Simulation summary

| Crystal | Case | Theory | Remark | Net Mo growth per cycle (100 °C) [atoms/nm²] | Net N growth per cycle (100 °C) [atoms/nm²] | Net Mo growth per cycle (200 °C) [atoms/nm²] | Net N growth per cycle (200 °C) [atoms/nm²] | Net Mo growth per cycle (300 °C) [atoms/nm²] | Net N growth per cycle (300 °C) [atoms/nm²] |
|---|---|---|---|---|---|---|---|---|---|
| thermal (non-plasma) ALD of Mo2N on the Mo/N-terminated β-Mo2N(001) surface, MoCl5 first, then H2, then NH3 | doses: 10 Pa for 2 s then 100 Pa for 10 s then 100 Pa for 10 s, with 5 s purges | a mean-field microkinetic model on rev-vdW-DF2 (worse than guessing on published processes) | this model missed its lab check; the model lacks some of a nitride's states, so a lack of growth may be false; saturation is unsure, as dense layers rebuild the surface; no growth of Mo2N; that may be false, as this functional puts deposition too far uphill | 0.00 | 0.00 | 0.00 | 0.00 | 0.00 | 0.00 |